At the PBEsol+D3 level, the (100) surface of AlAs<sub>3</sub>GaIn (Imm2) (6.2 Å thick film) shows an IP of 5.01 eV.
At the PBE+D3(BJ) level, the (11-20) surface of AsP (R3m) (12.7 Å thick film) shows an IP of 4.72 eV.